Computed values

Within r²SCAN, Ti$_{5}$Al (Cmmm) is found to have a lowest Γ-point phonon frequency excluding acoustic modes (imaginary reported as negative) of 174.7 cm-1.

YCu$_{2}$Si$_{2}$ (I4/mmm) was studied in GGA-PBEsol, where its lowest Γ-point phonon frequency excluding acoustic modes (imaginary reported as negative) equals 119.9 cm-1.

Li$_{2}$AlCoO$_{4}$ (P2/m) was studied in GGA-PBEsol, where its lowest Γ-point phonon frequency excluding acoustic modes (imaginary reported as negative) equals 238.5 cm-1.

Within r²SCAN, Ca$_{3}$PCl$_{3}$ (Cmmm) is found to have a lowest Γ-point phonon frequency excluding acoustic modes (imaginary reported as negative) of 75.95 cm-1, an orientationally averaged electronic relative permittivity ε$_{r}$,∞ of 4.032 and a static refractive index n(0) averaged over directions of 2.008.

Within GGA-PBEsol, Zn$_{3}$CdO$_{2}$S$_{2}$ (C2) is found to have a lowest Γ-point phonon frequency excluding acoustic modes (imaginary reported as negative) of 77.89 cm-1.

IrNi$_{5}$ (Cmmm) ((010) plane strained biaxially by -0.75%) was studied in r²SCAN, where its lowest Γ-point phonon frequency excluding acoustic modes (imaginary reported as negative) equals 145.6 cm-1.

InB3AsBi3 (Amm2) was studied in r²SCAN, where its lowest Γ-point phonon frequency excluding acoustic modes (imaginary reported as negative) equals 48.64 cm-1.

Within r²SCAN, GaAl2As3 (Imm2) is found to have a lowest Γ-point phonon frequency excluding acoustic modes (imaginary reported as negative) of 85.79 cm-1, a lattice thermal conductivity at 300 K, averaged over x, y and z of 46.25 W/(m K) and an average κ$_{L}$ at 300 K (isotopically pure) of 47.00 W/(m K).

Within GGA-PBEsol, Pb3O4 (Pbam) (+1.5% biaxial strain in the (100) plane) is found to have a lowest Γ-point phonon frequency excluding acoustic modes (imaginary reported as negative) of 29.79 cm-1, an orientationally averaged electronic relative permittivity ε$_{r}$,∞ of 6.842 and a static refractive index n(0) averaged over directions of 2.616. Measurements on unstrained Pb3O4 (P42/mbc) find a refractive index of 2.4 (pigment, visible light).

Within GGA-PBEsol, V$_{3}$Mo$_{3}$Au$_{2}$ (R32) (cell parameters taken from V$_{3}$Mo$_{3}$Ni$_{2}$) is found to have a lowest Γ-point phonon frequency excluding acoustic modes (imaginary reported as negative) of 108.2 cm-1.

Within PET-OMat-S+D3(BJ) (machine-learned potential), Na$_{2}$LiTaS$_{4}$ (P-42m) (uniaxial strain ε = -1% along [100]) is found to have a lowest Γ-point phonon frequency excluding acoustic modes (imaginary reported as negative) of 19.15 cm-1.

MgCd$_{2}$ZnO$_{4}$ (P3m1) was studied in r²SCAN, where its lowest Γ-point phonon frequency excluding acoustic modes (imaginary reported as negative) equals 36.15 cm-1, its lattice thermal conductivity at 300 K, averaged over x, y and z equals 9.060 W/(m K), its κ$_{lat}$ ⊥ c at 300 K equals 11.37 W/(m K) and its average κ$_{L}$ at 300 K (isotopically pure) equals 9.382 W/(m K).